First-principles data

| compound | case | functional | remark | monolayer thickness (top atom of the uncoated surface to top atom of the molecules, excluding H) [Å] |
|---|---|---|---|---|
| bare rutile SnO2(110) | ordered monolayer of the thiol C10H5F17S (R-SH → RS* + H*, R = 1H,1H,2H,2H-perfluorodecyl, H* on a surface anion), 1.86 molecules per nm², 2 per cell | rev-vdW-DF2 | this kind of calculation missed its lab check; sensitive to the slab's thickness | 8.2 |
| bare TiC(100) | ordered monolayer of the thiol C10H5F17S (R-SH → RS* + ½ H2, R = 1H,1H,2H,2H-perfluorodecyl), 3.06 molecules per nm², 2 per cell | rev-vdW-DF2 | this kind of calculation missed its lab check | 12.7 |